Simulation summary

Within r²SCAN, In2GaAlSb4 [P-4m2] (remark: without LO-TO splitting) is found to have a top zone-centre optical mode of 315 cm^-1.
PdSe2I6 [P-1] (at 4 GPa) was studied in rVV10 (remark: without LO-TO splitting), where its top zone-centre optical mode equals 226 cm^-1.